Computed values

PET-OMat-S (machine-learned potential) gives Fe$_2$CoNi (space group #63) (remark: without LO-TO splitting) a highest zone-center phonon of 287 cm-1.
PBEsol gives TiMo$_6$ (space group #12) a bulk modulus of 253 GPa.
r2SCAN gives neutral antimony on the aluminum site ($\mathrm{Sb_{Al}}$) (next to 4 As) in Al$_5$P$_2$As$_2$Sb (space group #44) (30-atom cell, μ$_i$ = μ$_i$(pure element)) a formation energy of 3.0 eV.
r²SCANh predicts that Y$_2$GaSc$_9$N$_{12}$ (space group #12) (remark: doubtful: it includes the strain energy of another functional's geometry) has an energy of mixing from YSc3N4 and GaSc3N4 in the Cmmm structure of 12.99 meV/atom.
HSEsol predicts that a (001)-oriented surface of scheelite-type AgReO$_4$ (8.7 Å slab) has a calculated band gap of 3.8 eV.
PBEsol gives a (10-10)-oriented surface of Al$_6$SbAs$_5$ (space group #157) (6.1 Å slab) a surface energy of 0.7 J/m2.
MACE-MPA-0 (machine-learned potential) gives Nb$_3$N$_5$ (space group #63) a volume of 13 Å³/atom.
HSE06@PBE gives a (11-20)-oriented surface of NaSbSSe (space group #160) (10.2 Å slab) a calculated band gap of 1.6 eV.
PET-MAD-S 1.6 (machine-learned potential) gives HfSiC$_2$ (space group #160) a bulk modulus of 158 GPa.
PBEsol gives chlorine at the sulfur position ($\mathrm{Cl_{S}}$) (next to 2 Ga and 1 In) in ordered In$_{0.5}$Ga$_{0.5}$S (space group #31) (1 out of 16) a lattice constant a of 3.812 Å, a lattice constant b of 4.213 Å, a lattice constant c of 10.40 Å, a mean distance from the doped site to its 3 nearest neighbours of 2.686 Å and a change in volume per atom of -2.271 %.
PBE predicts that O substituting for N (site 1 of 2) in gamma-Nb4N3 (space group I4/mmm) (1 in 15) has a lattice constant a of 4.405 Å, a lattice constant c of 8.650 Å, a mean distance from the doped site to its 6 nearest neighbours of 2.269 Å and a change in volume per atom of 0.201 %.
PBE gives titanium at the tantalum position ($\mathrm{Ti_{Ta}}$) in HfTaV$_4$ (space group #216) (1 out of 4) (remark: doubtful) a density of states within about 0.4 eV of the Fermi level of 1.610 states/eV per atom.